Simulation summary

Task: estimate the r2SCAN+D3(BJ)-ATM result for YIn3AlN5 (R3m, no. 160) (remark: doubtful).
Answer: total (electronic + ionic) dielectric constant 12.5